Simulation summary

CdHgSe2 (P-4m2) by WC => shear modulus (Hill average) 11.82 GPa, Young's modulus (Hill average) 33.04 GPa, energy of mixing from HgSe and CdSe in the F-43m structure 5.093 meV/atom, Poisson's ratio (Hill average) 0.398, longitudinal speed of sound in a polycrystal 3.207 km/s, transverse speed of sound in a polycrystal 1.321 km/s
cubic ordered Ba0.5Ca0.5SnO3 (Fm-3m) by vdW-DF2 => shear modulus (Hill average) 78.33 GPa, Young's modulus (Hill average) 191.0 GPa, highest zone-centre vibration of the computed cell 705.3 cm⁻¹, Poisson's ratio (Hill average) 0.219, longitudinal speed of sound in a polycrystal 6.233 km/s, transverse speed of sound in a polycrystal 3.738 km/s